Computed values

SevenNet-0 (machine-learned potential) predicts that Fe$_{9}$Co$_{2}$Pt (P4/mmm) (remark: doubtful: it relaxed to a cell whose proportions differ from the given one's by over 8%) has a bulk modulus B$_{0}$ of 239 GPa.
PET-MAD-S 1.6 (machine-learned potential) gives RaAs$_{2}$O$_{6}$ (P$\bar{3}$1m) a bulk modulus B$_{0}$ of 106 GPa.
MACE-MPA-0 (machine-learned potential) gives La$_{2}$MnCuSi$_{4}$ (Amm2) a bulk modulus B$_{0}$ of 82 GPa.
DFT (PBEsol) gives TaGe (Fm$\bar{3}$m) a bulk modulus B$_{0}$ of 166 GPa.
MACE-MPA-0 (machine-learned potential) gives Ag2CdCl4 (C2/m) a bulk modulus B$_{0}$ of 16 GPa.
SevenNet-l3i5 (machine-learned potential) gives Ti$_{4}$C$_{3}$ (R$\bar{3}$m) a bulk modulus B$_{0}$ of 183 GPa.
DFT (PBEsol) predicts that BaAg$_{2}$Ge$_{3}$ (P6/mmm) has a bulk modulus B$_{0}$ of 67 GPa.
MACE-MPA-0 (machine-learned potential) predicts that Fe2Pd8Ru (C2/m) has a bulk modulus B$_{0}$ of 172 GPa.